| crystal | space group | case | method | mean atomic volume [Å³/atom] |
|---|---|---|---|---|
| PtSTe | F-43m, #216 | - | AM05 | 24.9 |
| VWAl | P3m1, #156 | - | MS-PBEl | 14.7 |
| PuF3 | P6_3/mmc, #194 | - | r²SCAN | 13.0 |
| BaRuPF | P4/nmm, #129 | uniaxially strained by +2% along [100] | GGA-PBEsol | 19.1 |